First-principles data

trigonal SnSbTe (space group P3m1), wavelength: 300, thickness: 10 by DFT (PBEsol) => optical reflectivity at a wavelength of 300 nm 67 %, LSPR quality factor −ε′/ε″ (λ = 300 nm) 1.52, lightness in CIE L*a*b* colour space 90, color coordinate a* -1, CIE b* -1, CIELAB chroma 1